Computed values

With r2SCAN+U, we obtain for Sr2Mn2CmO7 [I4/mmm, #139] a site moments (Mn) of 3.05 μB and a site moments (Cm) of -6.64 μB.
With r2SCAN, we obtain for RhCu2BaF8 [C2/m, #12] a site moments (Cu) of 0.41 μB.
With r2SCAN+U, we obtain for MoCdLi2F8 [C2/m, #12] a site moments (Mo) of 1.08 μB.
Calculations on ScCo3C [Pm-3m] with r2SCAN yield a site moments (Sc) of -0.28 μB, a site moments (Co) of 1.24 μB and a site moments (C) of 0.05 μB.
Calculations on Ni11Mg [C2/m, #12] with r2SCAN yield a site moments (Mg) of -0.04 μB.
Calculations on PtFe3Sc2 [P6_3/mmc, #194] with r2SCAN yield a site moments (Sc) of -0.52 μB, a site moments (Fe) of 2.74 μB and a site moments (Pt) of 0.32 μB.
With r2SCAN, we obtain for U3CdCs2O12 [R-3m, #166] a site moments (U) of 0.05 μB.
With r2SCAN+rVV10, we obtain for PuSrRbCl6 [P-31c, #163] a site moments (Pu) of 4.71 μB.